Within DFT (r2SCAN), the (C_{Si} + C_{Si}) complex in 4H-silicon carbide (4H polytype, charge +1, C1 symmetry, atom: the defect's C with the longer distance to its nearest C, with 4 C as neighbours) is found to have an Einstein wavenumber ν̃_E in the stiffest direction with the remaining atoms held fixed of 779 1/cm, a second-highest vibrational wavenumber from the single-atom partial Hessian (all other atoms frozen) of 694 1/cm and a ν̃_E (softest axis, all other atoms fixed) of 635 1/cm.